Calculated properties

We ran r2SCAN meta-GGA on Ga4AsSb3 (space group Cm, #8) and found that its length of lattice vector a is 14.75 Å, its b-axis lattice constant is 8.515 Å and its lattice parameter c is 7.358 Å.
When Mg on the Ag site in AgF (space group P63/mmc, #194) (sublattice concentration 1/18) is calculated with r2SCAN meta-GGA, the length of lattice vector a is 3.193 Å, the lattice parameter c is 6.400 Å, the avg. dopant–NN distance (6 neighbors) is 2.036 Å and the volume change per atom is -0.293 %.
When the epsilon1-Cu3Ge (100) surface (space group Pmmn, #59) (8.3 Å slab) is calculated with PET-OMat-S (machine-learned potential), the specific surface energy is 0.95 J/m^2.
When the Y5CuGa4 (101) surface (space group P4/mmm, #123) (3.4 Å slab) is calculated with DFT (PBEsol), the calculated energy gap is 0.00 eV.
We ran DFT (PBEsol) on La2Ir4Sn3Ge (space group P-4m2, #115) and found that its density of electronic states g(E) within roughly 0.4 eV on either side of the Fermi level is 0.563 states/eV per atom.
When CaAl2B2O7 (space group R32, #155) is calculated with r2SCAN meta-GGA, the length of lattice vector a is 4.802 Å and the lattice parameter c is 23.60 Å.
We ran DFT (PBEsol) on the neutral Co vacancy (next to 6 Co, 6 Ga and 2 Ge) in Co6Ga5Ge (space group Cmmm, #65) (36-atom cell, chemical potentials of the pure elements) and found that its ΔEf is 0.21 eV.
We ran DFT (PBEsol) on Ni substituting for Fe in Sr3Fe3Si2SbO14 (space group P321) (1 in 6) (remark: not the ground state; doubtful: two programs disagree under PBEsol) and found that its ΔE_sub is 1.96 eV.
We ran r2SCAN meta-GGA on the ScNb2B6 (10-10) surface (space group P6/mmm, #191) (9.3 Å slab) and found that its mean nearest-neighbour (NN) spacing is 1.994 Å, its film thickness measured between the outermost atomic centers is 7.726 Å and its minimum distance between any two atoms is 1.768 Å.
When the MnRh3Ga2 (11-20) surface (space group P-3m1, #164) (4.2 Å slab) is calculated with HSE06 hybrid DFT (remark: doubtful: it includes the strain energy of another functional's geometry), the specific surface energy is 1.93 J/m^2.
We ran HSEsol on the La2PdNiCu (001) surface (space group P21/m, #11) (14.0 Å slab) and found that its density of electronic states g(E) within roughly 0.2 eV on either side of the Fermi level is 0.489 states/eV per atom.
When Ba on the Ra site in RaSrHfSnO6 (space group F-43m, #216) (sublattice concentration 1/4) is calculated with HSE06 hybrid DFT, the calculated largest energy gap near the Fermi level is 5.620 eV and the calculated energy gap between occupied and unoccupied states is 5.620 eV.
We ran r2SCAN meta-GGA on the (001) surface of TiGa (space group I41/amd) (19.2 Å film) and found that its density of electronic states g(E) within roughly 0.2 eV on either side of the Fermi level is 0.644 states/eV per atom.
When the Tl2Cu2SnSe4 (110) surface (space group Fmm2, #42) (16.0 Å slab) is calculated with DFT (PBEsol), the calculated smallest direct gap is 0.545 eV.
We ran HSE06 hybrid DFT on the (11-20) surface of SrCaZn2Sn2 (space group P3m1) (4.7 Å film) and found that its E_vac − E_VBM is 3.19 eV.
When a neutral Ru antisite on the Al site in RuRhAlSi (space group F-43m, #216) (32-site supercell) is calculated with AM05, the density of electronic states g(E) within roughly 0.4 eV on either side of the Fermi level is 0.494 states/eV per atom.